Simulation summary

DFT-PBEsol predicts that an As_Si center in ThCr2Si2-type Co₂NpSi₂ (1 out of 10) (remark: not the ground state) has an average DOS within approximately ±0.4 eV of the Fermi level of 1.678 states/eV per atom, a spin polarisation in the vicinity of the Fermi level of 60.98 %, a total spin magnetic moment of the cell of 19.08 μB and a maximum site-projected spin moment of 3.159 μB.
rVV10 gives a sheet of Hf₂S₃Te (space group C2/m) (1 monolayer) a formation energy per atom of -1.36 eV per atom.
DFT-PBEsol predicts that a (110) film of VNb₄C₅ (approx. thickness: 9 Å, orientation: {321} (parent cubic basis), substitution: Ta for outermost Nb) has a vacuum work function of 3.82 eV.
DFT-PBEsol gives Zn₄CuIr₃(100) surface (space group I4/mmm) (4.2 Å thick film) an average DOS within approximately ±0.2 eV of the Fermi level of 0.820 states/eV per atom.
DFT (LDA) predicts that IrRuTaMg(110) surface (space group F-43m) (11.0 Å thick film) has a calculated bandgap of 0.00 eV.
DFT-r2SCAN gives the (110) surface of CoNi2Cu2Al5 (space group P4mm) (4.1 Å film) a mean NN distance of 2.472 Å, a slab thickness between the outermost nuclei of 2.215 Å and a shortest interatomic contact of 2.427 Å.
r2SCAN+SOC predicts that PoSe₃ (space group Im-3m) has an average DOS within approximately ±0.4 eV of the Fermi level of 0.557 states/eV per atom.
PET-OMat-S+D3(BJ) (machine-learned potential) gives Al₄Ga₄Te₃SeS₄ (space group P3m1) a formation energy per atom of -0.59 eV per atom.
DFT-HSE06 predicts that a neutral V_Ag center in a sheet of HfAg₂Cl₆ (relative to the pure elements, supercell of 36 atoms) (remark: doubtful: it includes the strain energy of another functional's geometry) has an E_f of 1.94 eV.
r2SCAN+rVV10 predicts that a neutral Co_Ti center (12-fold site) in CoTi₆Se₂ (space group P31m) (relative to the pure elements, supercell of 27 atoms) (remark: doubtful: it includes the strain energy of another functional's geometry) has an E_f of 1.48 eV.
DFT-HSE06 predicts that a sheet of LiSO₃F (lithium fluorosulfonate) (space group C2/m) (1 monolayer) has a conduction band minimum below the vacuum level of 1.36 eV.
DFT-HSE06 predicts that Al₄PAsSb₂ (space group Cm) has a calculated bandgap of 1.50 eV.
DFT-PBEsol gives NaMnCl3 (space group R-3) a maximum site-projected spin moment of 4.426 μB.
mBEEF predicts that PtRh₂(100) surface (space group I4/mmm) (4.1 Å thick film) (remark: doubtful: it includes the strain energy of another functional's geometry) has an E_surf of 2.23 J/m2.
HSE06@PBE predicts that AlInPAs(100) surface (space group Pmn2₁) (8.2 Å thick film) has a calculated direct band gap of 2.103 eV.
rMS-RPBEl gives Ge substituting for Sb (site 1 of 2) in SnSb4Te7 (space group P-3m1) (1 in 12) (remark: doubtful: it includes the strain energy of another functional's geometry) a ΔE_sub of 0.22 eV.